DFT results

Ca2PdAu (space group Fm-3m), -0.5% biaxial strain in the (110) plane by HSE06 => theoretical band gap E_g 0.00 eV
CsBiS2 (space group R-3m) by PBEsol => theoretical band gap E_g 1.22 eV [experiment: CsBiS2 (γ): band gap 1.1 eV]
SiSn (space group Cm), at 6 GPa by HSEsol => atomic volume 24.3 Å3/atom
TiPdAu (space group I4mm) by PBEsol => atomic volume 15.6 Å3/atom
Y2IrSi (space group Amm2) by LDA => ΔH_f -0.89 eV/atom
YAuAgAl (space group Imm2) by r2SCAN => density of states within about 0.4 eV of the Fermi energy 0.364 states/eV per atom
Y2PtAg (space group Amm2) by r2SCAN => lattice parameter along the a axis 4.606 angstrom, b-axis length 3.782 angstrom, length of lattice vector c 10.65 angstrom, mass density 8.601 g/cm^3, avg. NN distance r_NN 2.940 angstrom
HfZrMn2Fe2P4 (space group C222) by TM => ΔH_f -0.93 eV/atom
Y4Sn3Ge (space group Cm) by PBEsol => ΔH_f -0.86 eV/atom
ZnGeS2 (space group R3m) by PBEsol on HSE06 bands+SOC (remark: doubtful) => p-type carrier mobility at 300 K (orientational average) 23.44 cm2/V·s, μ_h (⊥ c, 300 K) 16.40 cm2/V·s, μ_h (∥ c, 300 K) 37.51 cm2/V·s
RuNi2Cu (space group P-6m2), -1.5% uniaxial strain along [1-100] by OFR2 => density of states within about 0.2 eV of the Fermi energy 1.075 states/eV per atom, mean Fermi speed 3.202 10⁵ m/s
pyrite-type SnO2 (space group Pa-3), +0.75% shear strain between [110] and [001] by PBEsol => lowest ω_opt(Γ) (< 0 if imaginary) 93.75 cm^-1
Si4GeSn3 (space group Pmm2) by MACE-MPA-0 (machine-learned potential) => ΔH_f 0.12 eV/atom
Nb2Co (space group I4/mcm) by PET-OMat-S (machine-learned potential) => ΔH_f -0.15 eV/atom
Zr3Pd4Bi3As (space group I222) by r2SCAN => hole effective mass (harmonic mean over directions) 0.396 m0, highest Γ-point phonon frequency of the simulation cell 211.4 cm^-1, alloy formation enthalpy from the I-42m parent compounds Zr3Pd4As4 and Zr3Pd4Bi4 29.33 meV atom⁻¹
AlB6N4P3 (space group R3m) by MACE-MPA-0 (machine-learned potential) => C44 94.60 GPa, Poisson's ratio ν_H in the Hill approximation 0.313, speed of sound (longitudinal, polycrystalline) 10.70 km/s, speed of sound (shear waves, polycrystal) 5.589 km/s, θ_D^el 897.5 K
Na2Ta2SeS3 (space group P3m1) by r2SCAN => static dielectric constant ε_0 11.9
MgCdZn2Te4 (space group R3m) by MACE-MPA-0 (machine-learned potential) => atomic volume 32.7 Å3/atom
Sc5SbP4 (space group Immm), on the lattice of Y5SbP4 by PBEsol => lowest ω_opt(Γ) (< 0 if imaginary) 63.62 cm^-1
BaAg2Si2 (space group I4/mmm), +1% biaxial strain in the (110) plane by r²SCAN+SOC => theoretical band gap E_g 0.00 eV
Na2Li2SSe (space group P4mm) by HSE06 => theoretical minimum direct band gap 3.741 eV
LaYO3 (space group Imma) by r2SCAN => lowest ω_opt(Γ) (< 0 if imaginary) -59.45 cm^-1, average ε_∞ 4.250, directionally averaged long-wavelength refractive index 2.062
Ta2V3Ge (space group R-3m) by PBEsol (remark: without LO-TO splitting) => ω_max(Γ) 387 cm^-1
Li3Ti3Ir3SnSi2 (space group Imm2) by r2SCAN => average ε_∞ 17.09, directionally averaged long-wavelength refractive index 4.135